Computed values

We ran r2SCAN+rVV10 on the reaction AlMe2(OiPr) → C5H12AlO* + H* (by C-H scission; AlMe2(OiPr) = isopropoxodimethylaluminium) at a full inhibitor layer of acetic acid (bound by AcOH → C2H3O2* + ½ H2; 6.7 per nm²) on clean Cu(111) surface (surface cell area 1.48 nm²) (remark: the inhibitors move aside, over an unknown barrier) and found that its Bader partial charge on the reacting C atom in the transition-state structure is -0.94 e and its Bader partial charge on the reacting H atom in the transition-state structure is -0.07 e. We ran r2SCAN+rVV10 on the reaction Ru(EtCp)2 → C14H17Ru* + H* (by C-H scission; Ru(EtCp)2 = bis(ethylcyclopentadienyl)ruthenium) at a full inhibitor layer of 2,2,6,6-tetramethyl-3,5-heptanedione (enol) (bound by Hthd → C11H19O2* + ½ H2; 1.9 per nm²) on bare Ru(0001) (1.57 nm² cell) (remark: an unconfirmed saddle) and found that its Bader partial charge on the reacting C atom in the transition-state structure is -0.17 e and its Bader partial charge on the reacting H atom in the transition-state structure is -0.09 e. We ran r2SCAN+rVV10 on the reaction Hf(MeCp)2Me(OMe) → C14H19HfO* + H* (by C-H scission; Hf(MeCp)2Me(OMe) = methoxo(methyl)bis(methylcyclopentadienyl)hafnium) at a full inhibitor layer of pyridine (bound by pyridine → C5H4N* + ½ H2; 4.7 per nm²), less one molecule per cell, on clean W(110) surface (surface cell area 1.48 nm²) (remark: the reference layer relaxed to a lower form) and found that its Bader partial charge on the reacting C atom in the transition-state structure is 0.43 e and its Bader partial charge on the reacting H atom in the transition-state structure is -0.28 e. We ran r2SCAN+rVV10 on the reaction Br* + H* → HBr(g) (recombinative desorption) at an atom of a step's edge and a top atom bonded to it (Si-Br and C-H) on otherwise H-passivated 4H-SiC(000-1) surface with bilayer-high steps (2.62 nm² supercell) (remark: the saddle may be that of another motion) and found that its q_Bader of the reacting C atom at the TS is -2.79 e, its q_Bader of the reacting Si atom at the TS is 2.73 e, its q_Bader of the reacting H atom at the TS is 0.15 e and its q_Bader of the reacting Br atom at the TS is -0.11 e. When the reaction Mo(PhEt)2 → C16H19Mo* + H* (by C-H scission; Mo(PhEt)2 = bis(ethylbenzene)molybdenum) at a full inhibitor layer of acetylacetone (enol) (bound by Hacac → C5H7O2* + ½ H2; 3.3 per nm²) on clean Mo(110) surface (surface cell area 1.54 nm²) is calculated with r2SCAN+rVV10, the Bader partial charge on the reacting C atom in the transition-state structure is -0.27 e and the Bader partial charge on the reacting H atom in the transition-state structure is -0.21 e. We ran r2SCAN+rVV10 on the reaction O-H* + butanal → O-(butanal·H)* on amorphous SiO2 film surface with an areal OH density of 4.1/nm² (surface cell area 1.45 nm²) (remark: one patch of a glass that a learned potential made; the slab has a lower form) and found that its Bader partial charge on the reacting C atom in the transition-state structure is 0.90 e. We ran r2SCAN+rVV10 on the reaction O-H* + butanal → O-(butanal·H)* on amorphous HfO2 film surface with an areal OH density of 6.7/nm² (surface cell area 1.19 nm²) (remark: one patch of a glass that a learned potential made; other bonds change too) and found that its Bader partial charge on the reacting C atom in the transition-state structure is 1.04 e. When the reaction MoO2Cl2 → MoO2Cl* + Cl* on bare TiC(100) (1.21 nm² cell) is calculated with r2SCAN+rVV10 (remark: the saddle may be that of another motion), the Bader partial charge on the reacting C atom in the transition-state structure is -1.64 e, the Bader partial charge on the reacting Mo atom in the transition-state structure is 2.16 e and the Bader partial charge on the reacting Cl atom in the transition-state structure is -0.65 e.